Calculated properties

[r2SCAN meta-GGA] Ag2Al5 (R-3m), neutral N interstitial, 28-atom cell, Ag-rich (remark: doubtful: it includes the strain energy of another functional's geometry): ΔEf = -0.93 eV
[vdW-DF-C09] Hf2N2ClBr (R3m), neutral N vacancy (site 2 of 2), 24-atom cell (remark: doubtful): total spin moment per cell = 0.000 Bohr magnetons, largest local magnetic moment (spin contribution) = 0.000 Bohr magnetons
[PBE+D3(BJ)] ZrSnS4 (P2/m): volume = 22.1 Å^3/atom
[r2SCAN meta-GGA] In2CO(11-20) surface (P3m1), 7.4-Å-thick slab: surface formation energy = 1.03 J/m²
[rVV10] B1 PbS: E_form = -0.70 eV atom⁻¹; vs experiment: formation enthalpy = -100.4 kJ/mol (298 K)
[DFT (PBE)] Hf2ZrN2 (R-3m), Ti on the Zr site (Ti_Zr), x_Ti = 25%: a-axis length = 3.221 angstrom, lattice constant c = 23.26 angstrom, average of the 6 shortest interatomic distances from the doping site = 2.242 angstrom, relative variation of the volume per atom = -1.748 %
[PW91] TiSi, (100) film, about 10 Å thick, with Al for the outermost Si: electron work function = 3.35 eV
[DFT (PBE)] Ba2Sn2Hf3ZrO12 (Cm): volume = 14.8 Å^3/atom